Within MACE-MPA-0 (machine-learned potential), Ni₃Sb₂Sn₂ (C2/m) is found to have a G_Hill of 43.28 GPa, a Young's modulus (Voigt–Reuss–Hill average) of 112.3 GPa, a polycrystalline Poisson's ratio ν (Hill average) of 0.297, a polycrystalline longitudinal sound velocity of 4.223 km s⁻¹, a polycrystalline shear wave velocity of 2.267 km s⁻¹ and a Debye temperature from elastic constants of 284.9 K.

Within DFT-PBEsol, a neutral Al antisite on the Sc site (site 2 of 2) in AlIn₂N₅Sc₂ (R3m) (40-atom cell) is found to have an average outward displacement of the defect's nearest neighbors of -0.075 angstrom and a maximum atomic displacement in the host lattice of 0.076 angstrom.

Li8SiGeO8 (Amm2) was studied in rigid-ion Morse (force field), where its cell volume per atom equals 9.5 Å³/atom.

MoO₃-II was studied in rev-vdW-DF2, where its electron effective mass equals 0.99 m₀.

An atomically thin sheet of ordered SnS₁.₂₅Se₀.₇₅ (Pm) (1 layer) was studied in PBE+D3(BJ), where its formation energy from the elements equals -0.40 eV atom⁻¹.

Within DFT-PBE, a neutral Sb vacancy in a sheet of BiSbSnTe₄ (28-atom cell) is found to have a distance between the outermost atomic planes of 11.27 angstrom, an average outward displacement of the defect's nearest neighbors of 0.040 angstrom and a maximum atomic displacement in the host lattice of 0.186 angstrom.

K4NiPdAs4 (C2/m) was studied in DFT-PBE (remark: doubtful: the gap is so narrow that the bands may be inverted), where its hole conductivity effective mass (directional harmonic mean) equals 1.237 m₀.

delafossite CuInO₂ (11-20) (5.0 Å film) was studied in DFT-PBEsol, where its VBM depth below vacuum equals 4.66 eV.